Simulation summary

According to TM, the (001) surface of In2S2Se [C2/c] (11.9 Å film) has a theoretical band-gap energy of 1.37 eV.
According to DFT-LDA, Pb$_4$AsI$_5$ [C2/m] has a formation energy of -0.72 eV atom⁻¹.
According to BEEF-vdW, the (101) face of V$_2$Co$_2$Zn intermetallic [P4/mbm] (9.9 Å slab) has a work function Φ of 4.19 eV.
According to MS0, Ba$_2$SrInGaSn$_2$ [P1] (remark: doubtful: it includes the strain energy of another functional's geometry) has a formation energy of -0.65 eV atom⁻¹.